Simulation summary

r2SCAN run on CdSiP2 [I-42d] finished: hydrogenic acceptor level depth EA − EV = 35.0 meV, shallow-donor binding energy in the hydrogenic effective-mass approximation = 35.0 meV, orbit radius of a donor electron in the hydrogenic model = 16.9 Å, static relative permittivity εr screening a point charge = 12.1
r2SCAN+rVV10 run on yttrium indium sulfide (YInS₂) [#166] finished: hydrogenic acceptor level depth EA − EV = 4.9 meV, acceptor Bohr radius = 41.2 Å, shallow-donor binding energy in the hydrogenic effective-mass approximation = 20.4 meV, orbit radius of a donor electron in the hydrogenic model = 10.2 Å, static relative permittivity εr screening a point charge = 35.5